DFT results

When Ag4Hg3Sn2Se9 [P1, triclinic] is calculated with r²SCAN + spin-orbit coupling (remark: The undoped crystal's own electrons and holes change the coefficient by 10 μV/K or more up to 10¹⁸ per cm³ at 600 K and up to 10¹⁹ at 900 K, and the second set's often at heavier doping and lower temperature too. Those values, of which some even have their sign reversed, hang on the gap, and on giving electrons and holes the same relaxation time. r2SCAN usually makes a gap too narrow. HSE06 gives these bands a gap of 0.95 eV), the undoped conductivity over relaxation time (third, 300 K) is 5.1e-05 ×10¹⁸ per Ω m s, the undoped conductivity over relaxation time (third, 600 K) is 0.025 ×10¹⁸ per Ω m s and the undoped conductivity over relaxation time (third, 900 K) is 0.26 ×10¹⁸ per Ω m s.
We ran r²SCAN + spin-orbit coupling on Bi4SiSe7 [P-3m1, trigonal] (remark: The undoped crystal's own electrons and holes change the coefficient by 10 μV/K or more up to 10¹⁹ per cm³ at 300 K, up to 10²⁰ at 600 K and up to 10²¹ at 900 K, and the second set's often at heavier doping and lower temperature too. Those values, of which some even have their sign reversed, hang on the gap, and on giving electrons and holes the same relaxation time. r2SCAN usually makes a gap too narrow. HSE06 gives these bands a gap of 0.22 eV) and found that its undoped conductivity over relaxation time (300 K) is 0.20 ×10¹⁸ per Ω m s, its undoped conductivity over relaxation time (600 K) is 1.5 ×10¹⁸ per Ω m s and its undoped conductivity over relaxation time (900 K) is 3.4 ×10¹⁸ per Ω m s.
We ran HSE06 + spin-orbit coupling on Ga2Te3 [Imm2] and found that its undoped conductivity over relaxation time (600 K) is 0.0014 ×10¹⁸ per Ω m s and its undoped conductivity over relaxation time (900 K) is 0.051 ×10¹⁸ per Ω m s.
When K2AuBi [Cmcm, orthorhombic] is calculated with r²SCAN + spin-orbit coupling (remark: The undoped crystal's own electrons and holes change the coefficient by 10 μV/K or more up to 10¹⁸ per cm³ at 900 K, and the second set's often at heavier doping and lower temperature too. Those values hang on the gap, and on giving electrons and holes the same relaxation time. r2SCAN usually makes a gap too narrow. HSE06 gives these bands a gap of 1.28 eV), the undoped conductivity over relaxation time (600 K) is 0.00027 ×10¹⁸ per Ω m s and the undoped conductivity over relaxation time (900 K) is 0.017 ×10¹⁸ per Ω m s.